Simulation summary

Task: estimate the rev-vdW-DF2 result for the elementary step C2H4* → CH2CH* + H* on CH-covered Ir(111) with 7.8 preadsorbed CH per nm² (1.03 nm² cell) (remark: this method missed its lab check on clean surfaces' barriers).
Answer: forward activation barrier from the adsorbed reactant 0.52 eV, reverse Ea relative to isolated adsorbed products 0.49 eV and coverage-induced shift of the transition-state energy from its clean-surface value, both relative to the gas phase 0.62 eV

Task: estimate the RPBE//rev-vdW-DF2 result for the reaction CO* → C* + O* on Rh(111) precovered with 4.0 C per nm² (1.01 nm² cell) (remark: not checked against measurements).
Answer: ΔE_rxn (species adsorbed separately) 2.00 eV

Task: estimate the r2SCAN-D4//PBE0-D3(BJ) result for the gas-phase reaction AlH2(OiPr) → AlH3 + Me2CO (remark: not checked against measurements; the saddle lies below the separated products).
Answer: enthalpy of activation at 298 K (one step) 112.1 kJ/mol

Task: estimate the r2SCAN meta-GGA result for a Ga atom (bonded to 4 O; 3.49 Å from the defect) at interstitial H (charge +1; as a hydroxyl; nearest metals Zn at 2.5 Å, Zn at 2.7 Å, Zn at 2.8 Å, Ga at 2.8 Å and Ga at 3.1 Å) in a-Ga-Zn-O (cation ratio Ga:Zn = 1:2) (remark: such values missed their lab check; a learned potential made the glass; includes a lasting rearrangement of the glass; the sign means little, as η is near 1).
Answer: quadrupole interaction constant C_Q of the ⁷¹Ga nucleus -27.0 MHz and asymmetry parameter η of the electric field gradient tensor 0.94